Computed values

When W on the Ga site in zinc-blende GaP (#216) (charge +1, spin 1, about Td symmetry, nucleus: P with 4 Ga at 2.35 to 2.37 Å, 4.54 Å from the atom with the most spin, mean of 12 alike) is calculated with hybrid DFT (HSE06) (remark: the isotropic part lacks core polarization), the isotropic component of the phosphorus-31 hyperfine tensor is 1.63 MHz and the ³¹P anisotropic hyperfine coupling constant b (A∥ = a + 2b) is -0.46 MHz.